Calculated properties

Formula & Space group & Theory & Calculated direct gap E$_{g}$^dir [eV] & Calculated fundamental gap including spin–orbit effects [eV] & Mass density [g/cm^3] & Energy above the lowest-energy combination of other phases [meV per atom] \\
\hline
BiGaTe$_{2}$Se & P3m1 & HSE06+D3 & 1.59 & 0.62 & 6.81 & 121 \\